Calculated properties

MgSbO3(OH) [Pm]
functional: r2SCAN
B0: 134 GPa

Li4Sr3Ge2N6 [C2/m]
functional: r2SCAN
B0: 91 GPa

RbBaBiSnTe4Se [Cmc21]
functional: r2SCAN+rVV10
B0: 25 GPa

Re3OsN [P-6m2]
functional: r2SCAN
B0: 419 GPa